With r²SCAN, we obtain for ordered GaAs$_{0.5}$P$_{0.5}$(0 1 0) surface (Cm) (5.9 Å thick film) an ionization potential of 5.70 eV. With PBE+D3(BJ), we obtain for a sheet of WMoS4 (Cm) (1 layer) an ionization potential of 5.77 eV. With GGA-PBEsol, we obtain for InAlPBi(11$\bar{2}$0) surface (R3m) (4.3 Å thick film) an ionization potential of 5.04 eV. With PBE0@PBE, we obtain for zinc blende aluminum nitride(1 1 0) surface (15.5 Å thick film) an ionization potential of 6.97 eV. Experimentally, AlN (P63mc) has an ionisation energy of 9.5 eV (air-exposed epitaxial film, unchanged after sputter and anneal, synchrotron ARUPS).